Calculated properties

When delafossite PtCoO2 (ε_biax = +1.2% in the (0001) plane) is calculated with PBEsol (remark: doubtful: the average over energy may be far from the value at the Fermi level itself, and can even change the other way), the N(E) within ~0.2 eV of E_F is 0.151 states/eV per atom.
When IrCu3 (space group Pmm2) is calculated with AM05, the N(E) within ~0.2 eV of E_F is 0.699 states/eV per atom.
When Ga3 La2 Mg1 (space group P4/mmm, #123) is calculated with PBEsol, the N(E) within ~0.2 eV of E_F is 0.657 states/eV per atom, the modulus of rigidity (Hill average) is 28.94 GPa, the E_VRH is 74.30 GPa, the elastic modulus C11 is 68.82 GPa, the elastic modulus C12 is 49.08 GPa and the elastic modulus C13 is 44.68 GPa.
We ran LDA on Hf2 Pd1 Pt3 (space group P4mm, #99) and found that its N(E) within ~0.2 eV of E_F is 0.568 states/eV per atom.
When Hf1 P2 Y1 (space group R-3m, #166) is calculated with rMS-RPBEl, the N(E) within ~0.2 eV of E_F is 0.342 states/eV per atom and the Fermi velocity averaged over the Fermi surface is 7.011 10⁵ m/s.
When KAs (space group Cmcm) is calculated with LDA, the N(E) within ~0.2 eV of E_F is 0.324 states/eV per atom.
We ran optB88-vdW on Ru3 Ta2 Zr1 (space group P4/mmm, #123) and found that its N(E) within ~0.2 eV of E_F is 0.859 states/eV per atom.
When Au2 Pt3 (space group R-3m, #166) is calculated with HSE06, the N(E) within ~0.2 eV of E_F is 0.701 states/eV per atom.
We ran PBEsol on Cu1 Mo2 Rh1 (space group Pmmm, #47) and found that its N(E) within ~0.2 eV of E_F is 0.691 states/eV per atom, its Fermi velocity averaged over the Fermi surface is 4.381 10⁵ m/s, its modulus of rigidity (Hill average) is 107.4 GPa, its E_VRH is 283.2 GPa, its isotropic Poisson ratio (VRH) is 0.319 and its longitudinal wave velocity of the polycrystalline aggregate is 6.128 km/s.
When Al2 In3 Zr3 (space group P-62m, #189) (lattice fixed to that of Ti3In3Al2) is calculated with PBEsol, the N(E) within ~0.2 eV of E_F is 0.613 states/eV per atom.
When ReB2 (rhenium diboride) (space group R-3m, #166) (ε_biax = +1.6% in the (10-10) plane) is calculated with r²SCAN, the N(E) within ~0.2 eV of E_F is 0.282 states/eV per atom, the strain energy is 9.977 meV atom⁻¹ and the average in-plane stress (tensile positive) is 10.71 GPa.
When MgPd2Al (space group Fm-3m) is calculated with optB88-vdW, the N(E) within ~0.2 eV of E_F is 0.376 states/eV per atom and the Fermi velocity averaged over the Fermi surface is 9.326 10⁵ m/s.
We ran r²SCAN+rVV10 on Rh2 Sc2 Zn1 (space group Immm, #71) and found that its N(E) within ~0.2 eV of E_F is 0.499 states/eV per atom.
When In1 Ta3 (space group P4/mmm, #123) is calculated with HSE06, the N(E) within ~0.2 eV of E_F is 0.399 states/eV per atom and the Fermi velocity averaged over the Fermi surface is 4.806 10⁵ m/s.
We ran BEEF-vdW on LaAg3Si (space group I4mm) and found that its N(E) within ~0.2 eV of E_F is 0.644 states/eV per atom.
We ran HSE06 on NbVAu2 (space group P4/mmm) (+1.5% biaxial strain in the (110) plane, other dimensions held) and found that its N(E) within ~0.2 eV of E_F is 0.630 states/eV per atom, its Fermi velocity averaged over the Fermi surface is 4.612 10⁵ m/s, its strain energy is 8.153 meV atom⁻¹ and its average in-plane stress (tensile positive) is 5.553 GPa.
We ran WC on ScAu4Sn (space group P6/mmm) (on the lattice of YAu4Sn) and found that its N(E) within ~0.2 eV of E_F is 0.475 states/eV per atom.
We ran r²SCAN+D3(BJ) on C11b Ti2Pd and found that its N(E) within ~0.2 eV of E_F is 0.563 states/eV per atom and its Fermi velocity averaged over the Fermi surface is 4.550 10⁵ m/s.
We ran HSE06 on B2 ruthenium monoaluminide (space group Pm-3m, #221) (ε_biax = -0.75% in the (110) plane) and found that its N(E) within ~0.2 eV of E_F is 0.614 states/eV per atom, its Fermi velocity averaged over the Fermi surface is 6.846 10⁵ m/s, its strain energy is 2.035 meV atom⁻¹ and its average in-plane stress (tensile positive) is -3.343 GPa.
We ran MS2 on Cu1 Ni1 Te1 (space group F-43m, #216) (P = 15 GPa) and found that its N(E) within ~0.2 eV of E_F is 0.431 states/eV per atom and its Fermi velocity averaged over the Fermi surface is 7.059 10⁵ m/s.
When MoIr3 (space group P63/mmc) (+1.5% biaxial strain in the (0001) plane) is calculated with LDA, the N(E) within ~0.2 eV of E_F is 0.579 states/eV per atom.
We ran PBEsol on Sc1 Zn2 (space group P6/mmm, #191) (ε_biax = -2% in the (0001) plane) and found that its N(E) within ~0.2 eV of E_F is 0.670 states/eV per atom, its Fermi velocity averaged over the Fermi surface is 4.736 10⁵ m/s, its strain energy is 9.442 meV atom⁻¹ and its average in-plane stress (tensile positive) is -4.496 GPa.
We ran r²SCAN on BaSi2 (space group P6/mmm) (+1% uniaxial strain along [11-20]) and found that its N(E) within ~0.2 eV of E_F is 0.579 states/eV per atom, its Fermi velocity averaged over the Fermi surface is 5.879 10⁵ m/s, its strain energy is -0.013 meV atom⁻¹ and its σ_uniaxial (tensile > 0) is 0.089 GPa.
When Mo1 Se4 Ta2 Te2 (space group P3m1, #156) is calculated with HSE06, the N(E) within ~0.2 eV of E_F is 0.552 states/eV per atom.